* LiHf2Cl6 [P-31m]: AM05 D(E) averaged from about 0.2 eV below to about 0.2 eV above E_F 0.783 states/eV per atom
* CoSe2 [C2/m], P = 9 GPa: PBEsol D(E) averaged from about 0.2 eV below to about 0.2 eV above E_F 0.291 states/eV per atom
* ZrHf4Co [P4/mmm], +1.2% uniaxial deformation along [001]: r²SCAN+SOC D(E) averaged from about 0.2 eV below to about 0.2 eV above E_F 1.055 states/eV per atom
* Sc4BSb2 [I4/mmm], -2% biaxial strain parallel to (100): PBEsol D(E) averaged from about 0.2 eV below to about 0.2 eV above E_F 0.654 states/eV per atom, strain energy per atom 11.65 meV/atom, average in-plane stress (tensile positive) -4.548 GPa